Simulation summary

Formula; Space group; Case; Theory; Remark; Result
the reaction Ti(CH3)(Cp)* → Ti(CH3)* + (Cp)* on Si/Ti-terminated C54-TiSi2(131) (axes a < b < c); -; -; r2SCAN+rVV10//rev-vdW-DF2; this method puts whole depositions too far uphill; reaction energy with each species adsorbed separately 0.97 eV
ZrF4 (β polymorph), (100) surface; -; ligand transfer F* + SiBr4 → Br* + SiFBr3, which hands Br to a top Zr atom (originally bonded to 6 F), in-plane supercell area: 1.54 nm2; rev-vdW-DF2//r2SCAN+rVV10; r2SCAN+rVV10 missed its lab check on barriers; "intrinsic activation energy (relative to the adsorbed reactant) 0.85 eV; apparent activation barrier relative to the separated reactants 0.50 eV; activation energy of the reverse reaction, measured from the adsorbed products 0.88 eV; overall barrier height with desorption, max(E_j − E_i) for state j after state i 0.85 eV"
CTa2; P-3m1, #164; palladium diffusing by the vacancy mechanism, substitutional on the Ta site, paired with V_Ta; r2SCAN; this method missed its lab check; extrinsic diffusion activation energy (fixed vacancy concentration) 2.57 eV
Si(100)-(2×1) surface made up of H–Si–Si–NH2 dimers with all NH2 groups on one side of the row; -; "band of the antisymmetric deformation of CH3 bonded to C (mixed with the antisymmetric deformation of CH3 bonded to N; scissor of CH2 bonded to C and N; 7 modes per cell) at the reacting site after the step N-H* + Hf(NEtMe)4 → N-Hf(NEtMe)3* + HNEtMe, slab model with a cell area of 1.2 nm²"; PBEsol; "not checked against measurements; the product may have lower forms"; infrared intensity per cell for polarization perpendicular to the surface 9.8 km/mol